{"compound": "initially bare α-Al2O3(0001), after replacing 5.1 O per nm² by S", "system": "1.37 nm² cell", "method": "HSE06//r2SCAN+rVV10", "remark": "a rebuilt layer, which a real surface needn't reach", "valence band maximum of the slab's upper half relative to vacuum [eV]": -6.86, "lowest unoccupied eigenvalue of the upper half of the slab, aligned to the vacuum level [eV]": -3.48}